Computed values

crystal & space group & case & functional & remark & result \\
\hline
BuNH2 adsorbed on amorphous Al2O3 with 7.2 OH per nm² & - & molecularly adsorbed at 0.90 per nm² & HSE06-D3//r2SCAN+rVV10 & not checked against measurements; one small patch, and a learned potential made the glass; the surface is metastable, as it has a lower form & ΔE_ads (negative means binding) -1.69 eV \\
Mo & Im-3m, cubic & unsupported (110) film with a thickness of 1.78 nm, made, thickness: 8 atomic layers, adsorbate: F (ordered, top side only), coverage: 7.1 atoms/nm² & RPBE on rescaled r2SCAN geometries & this method missed its lab check on elements' work functions & WF (avg. of top and bottom faces) 4.71 eV \\
(111)-oriented bixbyite In2O3 with a clean surface & - & reaction InCl3(PEt3)* + PEt3(g) → InCl3(PEt3)2* at a top In atom (originally bonded to 5 O), 1.78 nm^2 surface supercell & rev-vdW-DF2//r2SCAN+rVV10 & not checked against measurements; a state may be metastable & ΔE_uptake of the ligand -0.81 eV \\
InGaZnO4 in the amorphous state & - & Zn atom (bonded to 4 O; to 5 O without the defect; 2.39 Å from the defect) at an O vacancy (charge +2; the missing O was bonded to 1 In and 3 Zn; nearest metals Zn at 2.2 Å, In at 2.2 Å, Zn at 2.4 Å, Zn at 2.5 Å and Zn at 3.3 Å) & LAK on r2SCAN geometries & such values missed their lab check; a learned potential made the glass; the sign means little, as η is near 1 & ⁶⁷Zn NMR quadrupolar coupling parameter C_Q -16.0 MHz \\
clean TiN(100) & - & MoOF4 adsorbed on a full inhibitor layer of aniline (bound by aniline → C6H6N* + ½ H2; 4.5 per nm²), less one molecule per cell,, simulation cell cross-section 1.78 nm² & optB88-vdW//r2SCAN+rVV10 & not checked against measurements & adsorption energy of the intact molecule, negative when bound -3.18 eV \\
bare C54-TiSi2(001) & - & surface Ti atom (bonded to 8 Si, and to F of the adsorbate; 0.1 Å above the adsorbate-free surface's top heavy atom) beside adsorbed atomic F, coverage 0.64 per nm² & r2SCAN ΔSCF on r2SCAN+rVV10 geometries & its lab check passed, but had no case like this; the thin slab distorts; the surface is metastable, as it has a lower form; its calibration, in a metal, may not carry over & Fermi-referenced Ti 2p3/2 XPS binding energy calibrated to a single measured peak 454.51 eV \\
polar Pca2₁ phase of HfO2 with 12.5 cat.% La and compensating vacancies on 3.12% of O sites & - & coherently strained (001) film, 0% biaxial, disorder represented by one Hf28La4O62 quasirandom cell, single ferroelectric domain, 1-axis long, 3-axis parallel to the fluorite-referenced polarization & LDA & not checked against measurements & d33,f (clamped film, out-of-plane) -1.88 pm/V \\
neutral Sc atom interacting with a neutral Mo atom in vacuum & - & state: lowest found, energy reference: free atoms & scalar-relativistic PBE0 & not checked against measurements & two-body interaction energy at 0.6 Å separation 874.8 eV; two-body interaction energy at 0.7 Å separation 520.7 eV; two-body interaction energy at 0.8 Å separation 305.1 eV; two-body interaction energy at 0.9 Å separation 181.2 eV; two-body interaction energy at 1 Å separation 111.1 eV; two-body interaction energy at 1.1 Å separation 68.70 eV \\
an extra Mo atom in porous organosilicate glass (SiCOH) with two methyl groups to three Si & - & Fermi level at mid-gap & PBEsol on r2SCAN geometries & not checked against measurements; the glass is a bond-switching model; a higher charge may be more stable & minimum-energy charge state q 1 e \\
amorphous In-Ga-O with In:Ga = 1:1 & - & O atom (bonded to 1 In and 2 Ga; to 1 In and 3 Ga without the defect; 3.13 Å from the defect) at an O vacancy (charge +2; the missing O was bonded to 2 In and 1 Ga; nearest metals Ga at 2.5 Å, In at 2.5 Å, In at 2.6 Å, Ga at 2.7 Å and In at 3.4 Å) & r2SCAN & such values missed their lab check; a learned potential made the glass & oxygen-17 quadrupolar coupling C_Q 3.70 MHz; electric-field-gradient (EFG) asymmetry η 0.36 \\
Si–O bond cleavage in Si(OH)3-OSi(OH)3 (a cluster model of SiO2) by HF2⁻ in aqueous solution & - & plus 4 explicit H2O, etchant conc. 1 M, proceeding associatively & r2SCAN-D4/SMD//B3LYP-D4 & this method missed its lab check & Gibbs free energy of activation ΔG‡ at 25 °C for the greatest climb from the reactants or any previously reached minimum 43.9 kJ mol⁻¹; log10(k_Eyring/s⁻¹) per bond at 25 °C with 1 mol/L etchant 5.1 \\
Al0.75Sc0.25N (wurtzite), Ti content 18.8% of cation sites, compensating cation vacancies 6.25% of cation sites & - & no applied stress, one SQS realization with cell contents Al24Sc12Ti9N48, uniformly poled (one domain) & r2SCAN+rVV10 & not checked against measurements & e33 3.55 C/m2; e31 -0.56 C/m2; e15 -0.11 C/m2; clamped-film piezoelectric coefficient e31,f -3.94 C/m2 \\
3C-SiC & F-43m, cubic & Ru-on-C substitution & r2SCAN with HSE06 band edges & less sure for a partly filled d or f shell & (2+/0) level relative to the valence band maximum 0.76 eV; (2+/0) level's depth below the conduction band minimum 1.47 eV \\
Ru adatom on free-standing 1H-phase MoS2 monolayer under 2% biaxial tension with a top-face and a bottom-face S vacancy placed as close as possible & - & at the relaxed adatom position & r2SCAN+rVV10 & - & Q_B(Ru) 0.06 e; Hirshfeld atomic spin moment, Ru 1.88 Bohr magnetons; net spin moment 2 Bohr magnetons; minimum Ru–Mo distance 2.56 Å \\
polar Pca2₁ phase of HfO2 with 3.12 cat.% Ca and compensating vacancies on 1.56% of O sites & - & (111) growth plane, +2% biaxial strain, disorder represented by a single quasi-random Hf31CaO63 supercell & r2SCAN+rVV10 & not checked against measurements & calculated bandgap (counting any defect levels) 4.07 eV \\
acetic acid adsorbed on Co(0001), with a full layer of H in fcc hollows & - & molecularly adsorbed at 1.19 per nm² & r2SCAN+rVV10 & - & adsorbate charge state from Bader charge analysis (net charge, electron gain negative) -0.02 e; work function change upon adsorption -0.23 eV; adsorbate magnetic moment, Hirshfeld spin analysis, magnitude 0.00 Bohr magnetons \\
Si3N4 in the amorphous state & - & reaction Si-N + HF → Si-F + H-N of one molecule with one Si-N bond, representative scissile bond of 1.75 Å, attacked Si center 4-fold coordinated by N, departing N 3-fold by Si, angled 113° and 123° from that bond & PBE0-D3(BJ) on r2SCAN+rVV10 geometries & a learned potential made the glass & calculated band gap at Γ of the host cell before the molecule is added 5.17 eV \\
perovskite-structured GdScO3 & - & biaxially strained (001) film, ε = +1%, space group P21/m, pseudo-cubic frame with a ≤ b & LDA & the same calculation in PBEsol on the r2SCAN+rVV10 structure missed its lab check & electronic dielectric constant along a 4.94; ε_∞ along b 4.68; high-frequency dielectric constant along c 4.94 \\
the first transition state in the aqueous cleavage of the Si-Si bond of Si(SiH3)2(OH)-SiH3 (a cluster model of silicon) by HF & - & 2 further explicit waters, etchant at 1 mol/L, associative path; at this point: Si-F forms and 2 H transfers & B3LYP-D4/C-PCM & - & internuclear distance of the scissile Si–Si bond to the leaving group 2.356 Å; imag. freq. (abs. value) 515 cm⁻¹; bond-forming Si–F distance 1.939 Å; attack angle relative to the bond to the leaving group 85 ° \\
the reaction SiFI* → SiI* + F* on Si-terminated MnP-type RhSi(011) (axes b < a < c) & - & - & rev-vdW-DF2 & - & d(F–Si) at the transition state for the bond being cleaved 2.11 Å; abs(ν_imag) at the TS, rigid slab 110 cm⁻¹; q_ads(TS), net Bader charge -0.11 e; ZPE(TS) − ZPE(reactant state) -0.03 eV \\
neutral complex [TiO(C2H3O2)2(H2O)2] in water & - & pentagonal bipyramidal, singlet, ligand bound by 4 carboxyl O; ligand, in any protonation state: acetate & ωB97M-V/SMD//B3LYP-D4 with 12 explicit outer waters & - & total IAO charge on the outer water molecules 0.02 e \\
CH2CNCH2* dissociation to CH2NC* + CH2* on CoSi2(111)-Si & - & - & harmonic transition-state theory on rev-vdW-DF2 & this method missed its lab check on barriers & log10(k_f/s⁻¹) at 200 °C 6.5; log10(k_f/s⁻¹) at 300 °C 7.7; log10(k_f/s⁻¹) at 400 °C 8.5; common logarithm of the rate constant of the back reaction in s⁻¹ per site, at 300 °C and unit coverages 8.0 \\
polar o-Hf0.5Zr0.5O2 co-doped with cation-site Nb (6.25%) and anion-site N (3.12%) & - & stress-free, one SQS (Hf15Zr15Nb2O62N2), homogeneous switching, polar layers become spacers and spacers become polar & LDA & the same calculation in r2SCAN+rVV10 missed its lab check; another path to the same state is lower; real films switch at far lower fields & intrinsic E_c from the steepest slope of the path (forward) 19.3 MV/cm; intrinsic coercive field for backward switching, from the steepest slope of the energy path 19.0 MV/cm \\
the third transition state in the aqueous cleavage of the Si-N bond of Si(OSiH3)2(NH2)-NHSiH3 (a cluster model of silicon oxynitride) by water & - & 3 further explicit waters, in pure water, associative path; at this point: Si-N breaks & B3LYP-D4/C-PCM & - & distance between the central Si and the leaving N 2.424 Å; imag. freq. (abs. value) 146 cm⁻¹ \\